K3AgMn2Br8 in P-3m1 by r2SCAN+U+rVV10 shifted to the HSE06 gap → refractive index at 589 nm (across c) 1.79, refractive index at 589 nm (along c) 1.83
GeAt2 in R-3m by r2SCAN+rVV10 shifted to the HSE06 gap → refractive index at 589 nm (across c) 3.81, refractive index at 589 nm (along c) 3.52